Calculated properties

amorphous In-Ga-Zn oxide (In:Ga:Zn = 1:3:6), Zn atom (bonded to 3 O; to 4 O without the defect; 1.60 Å from the defect) at an O vacancy (charge 0; the missing O was bonded to 4 Zn; nearest metals Zn at 1.6 Å, Zn at 1.7 Å, Zn at 1.8 Å, Zn at 1.9 Å and Zn at 2.7 Å) / LAK on r2SCAN geometries (remark: such values missed their lab check; a learned potential made the glass) / ⁶⁷Zn quadrupolar coupling constant C_Q: 15.9 MHz
wurtzite AlN co-doped with Ca (8.33% of cation sites) and Si (8.33% of cation sites), (0001) film, ε_xx = ε_yy = -2%, single SQS cell (Al40Ca4Si4N48) / DFT (r2SCAN) (remark: the same calculation in r2SCAN+rVV10 missed its lab check) / thickness coupling coefficient kt²: 3.5 %
amorphous Al2O3 with 7.2 OH per nm², reaction [C5H7O2]* + Ru(tmm)(CO)3 → [C5H7O2]Ru(tmm)(CO)2* + CO (Ru(tmm)(CO)3 = tricarbonyl(trimethylenemethane)ruthenium) at a full inhibitor layer of acetylacetone (enol) (bound by Hacac + OH* → C5H7O2* + H2O; 3.6 per nm²), 1.11 nm² cell, gas at 10 Pa / transition-state theory on optB88-vdW//r2SCAN+rVV10 (remark: not checked against measurements; an unconfirmed saddle; one patch of a glass that a learned potential made; the slab has a lower form; with estimated vibrations) / log10 of net reaction events per site per second at 150 °C, disregarding competing reactions: -13.1 / log10 of net reaction events per site per second at 250 °C, disregarding competing reactions: -10.9 / log10 of net reaction events per site per second at 350 °C, disregarding competing reactions: -9.4
substrate-free HfO2 film with a thickness of 5 cation layers, cut parallel to the (111) plane of the polar Pca21 crystal, polar axis: c, biaxial strain: -1.5%, adsorbates: none / r2SCAN+rVV10 (remark: this method missed its lab check) / interlayer relaxation between cation layers 1 and 2 relative to the bulk (numbered from the positive polar surface): 0.5 % / interlayer relaxation between cation layers 2 and 3 relative to the bulk (numbered from the positive polar surface): 0.9 % / interlayer relaxation between cation layers 3 and 4 relative to the bulk (numbered from the positive polar surface): 0.9 % / interlayer relaxation between cation layers 4 and 5 relative to the bulk (numbered from the positive polar surface): 0.5 %
O vacancy with added NH near the interface of HfO2/SiO2 on Si0.75Ge0.25(001) strained to Si, distance to interface 1: 0.1 Å, in the a-SiO2 that adjoins the (001)-oriented top surface of Si0.75Ge0.25 there / hybrid DFT (HSE06) (remark: one site in one model; not checked against measurements) / passivation reaction energy (negative if exothermic) exchanging atoms with N2 molecules and H2 molecules (Fermi level at mid-gap of Si0.75Ge0.25): -1.83 eV / passivation reaction energy (negative if exothermic) from NH3, releasing H2 (Fermi level at mid-gap of Si0.75Ge0.25): -0.72 eV
CsCl-type CuSc / hybrid DFT (HSE06) (remark: not checked against measurements) / Sharvin conductance per unit area through the (001) plane: 0.753 ×10¹⁵ S/m² / Sharvin conductance per unit area through the (110) plane: 0.841 ×10¹⁵ S/m² / Sharvin conductance per unit area through the (111) plane: 0.874 ×10¹⁵ S/m² / orientation-averaged ballistic conductance per unit area: 0.833 ×10¹⁵ S/m²
polar orthorhombic (Pca21) HfO2 with Co on 3.12% of the cation sites and compensating vacancies on 1.56% of the O sites, stress-free, one quasi-random Hf31CoO63 cell, single domain, axis 1 the long one and 3 along the polarization as counted from fluorite / DFT (LDA) (remark: not checked against measurements; the gap is narrow, which makes responses unsure) / piezoelectric charge constant d33: -2.4 pm/V / piezoelectric charge constant d31: -1.5 pm/V / piezoelectric charge constant d32: -2.2 pm/V / piezoelectric charge constant d15: -1.9 pm/V / piezoelectric charge constant d24: 7.6 pm/V / d33,f of a substrate-clamped film along the c axis: -3.62 pm/V
Ru(dmbd)(CO)3 adsorbed on Ru(0001) precovered with 0.6 dmbd per nm², 1.59 nm² cell, dmbd: 2,3-dimethylbutadiene / rev-vdW-DF2 (remark: this method missed its lab check on clean surfaces; a ligand is bound by another atom than usual) / surface binding energy of the adsorbate, E_b (negative if bound): -3.73 eV
gas-phase reaction IrCp(cod) + H2 → IrH(cod) + CpH, cod: 1,5-cyclooctadiene / PBE0-D3(BJ) (remark: not checked against measurements) / enthalpy of reaction at 298 K: 231.9 kJ mol⁻¹ / reaction entropy ΔS_r (298 K, 1 bar): 68 J/(mol K)
the reaction IrF5* → IrF4* + F* on Si-terminated IrSi(011) (axes b < a < c) / harmonic transition-state theory on r2SCAN+rVV10//rev-vdW-DF2 (remark: the same calculation in rev-vdW-DF2 missed its lab check on barriers) / decadic logarithm of the forward rate coefficient in s⁻¹ at 200 °C: 11.3 / decadic logarithm of the forward rate coefficient in s⁻¹ at 300 °C: 11.6 / decadic logarithm of the forward rate coefficient in s⁻¹ at 400 °C: 11.8 / log10 of the reverse rate coefficient in s⁻¹ per surface site at 300 °C, for unit coverages of the reacting species: -7.0
4H-silicon carbide, vacancy–As defect pair (Va_C–As_Si), at the h site of Si and the k site of C, spin moment 1 μB in charge state 0 and 0 μB in charge state -1 / DD-r2SCAN + one-dimensional multiphonon theory with HSE06 coupling (remark: depends on where the coupling is taken; such values missed their lab check badly, and real capture can be far faster) / σ_n (direct multiphonon, 300 K, q = 0): 3.4e-16 cm²
the aqueous cleavage of the Si-O bond of Si(OH)3-OAl(OH)3⁻ (a cluster model of a silicate of Al) by HF, 3 further explicit waters, etchant at 1 mol/L, associative path / ωB97M-V/SMD//B3LYP-D4 (remark: this method missed its lab check; includes the metal's uptake of water; the metal may hold too few waters; forms with a further bridge, which can be much lower, were left out) / electronic energy of the entrance-channel complex relative to the separated-reactant asymptote: -79.9 kJ mol⁻¹ / E_el(TS1, Si-F formation) − E_el(separated reactants): -36.8 kJ mol⁻¹ / electronic energy of INT1 (adduct) relative to the isolated reactants: -45.6 kJ mol⁻¹ / relative electronic energy of TS2 (2 H transfers, separated reactants as zero): -11.7 kJ mol⁻¹ / electronic energy of the second reaction intermediate (adduct) measured from the reactants at infinite separation: -61.1 kJ mol⁻¹ / electronic energy of the silicon–oxygen bond cleavage transition state (TS3) referenced to the infinitely separated reactants: -50.0 kJ mol⁻¹